Simulation summary

Compound & Symmetry & System & Method & Lowest of the three local vibrational mode energies of B (host atoms fixed) [meV] & B vibrational energy ħω (middle of three modes, frozen host lattice) [meV] & Vibrational quantum hν of B in a rigid host (stiffest of three modes) [meV] \\
\hline
TaSi$_2$ & P6$_2$22, hexagonal & bound B–vacancy pair, with the vacancy on the Si site,, boron with 7 Si and 5 Ta in its coordination shell & r²SCAN & 30 & 31 & 45 \\